Computed values

1. Bi₄As₂Se₃ (P-3m1, no. 164), -3% uniaxial strain along [1-100], other dimensions held: B3LYP calculated smallest direct gap 1.104 eV